Calculated properties

A F-for-O substitution (FO) in Mg3ZnO4 (Cm, #8) (site 2a at 0.3 0 0.3, in the growth that favours it most) was studied in r²SCAN with HSE06 band edges (remark: further charges may be stable), where its formation energy at the VBM for charge state -1 equals 6.35 eV.
A Hf-on-Zr antisite defect (HfZr) in Hf7ZrO16 (P1, #1) (in the growth that favours it most) was studied in r²SCAN with HSE06 band edges (remark: further charges may be stable), where its formation energy at the VBM for charge state 0 equals 0.01 eV.
Within r²SCAN with HSE06 band edges, the Al self-interstitial (Al_i) in GaAlP2 (P-4m2, #115) (in the growth that favours it most) (remark: further charges may be stable) is found to have a formation energy at the VBM for charge state +2 of 1.21 eV and a formation energy at the VBM for charge state +1 of 1.81 eV.
Within r²SCAN with HSE06 band edges, V on Bi's site in Bi2Si2O7 (C2/m) (in the growth that favours it most) is found to have a formation energy at the VBM for charge state +2 of -1.76 eV, a formation energy at the VBM for charge state +1 of -0.92 eV, a formation energy at the VBM for charge state 0 of 0.65 eV and a formation energy at the VBM for charge state -1 of 3.34 eV.
Interstitial Al in InAlSb2 (P-4m2) (in the growth that favours it most) was studied in r²SCAN+rVV10 with HSE06 band edges (remark: further charges may be stable), where its formation energy at the VBM for charge state +1 equals 1.24 eV and its formation energy at the VBM for charge state 0 equals 2.49 eV.
Within r²SCAN with HSE06 band edges, Mg on Y's site in Ba2YTaO6 (I4/m) (in the growth that favours it most) is found to have a formation energy at the VBM for charge state 0 of 1.23 eV.
Within r²SCAN with HSE06 band edges, a S-for-F substitution (SF) in BaGa(BO3)F2 (P6_3/m, #176) (in the growth that favours it most) (remark: further charges may be stable) is found to have a formation energy at the VBM for charge state +2 of -0.85 eV.
Within r²SCAN+rVV10 with HSE06 band edges, a Mg-for-Li substitution (MgLi) in Li3TlTiS4 (P-43m, #215) (in the growth that favours it most) (remark: further charges may be stable) is found to have a formation energy at the VBM for charge state -1 of 4.65 eV.